ScPdCuGe2 [I-4m2], -1.2% biaxial strain in the (001) plane by WC => volume 16.2 Å³ per atom
In5GaAs6 [P-4m2], on the lattice of In5GaP6 by B3PW91 => calculated smallest direct gap 1.374 eV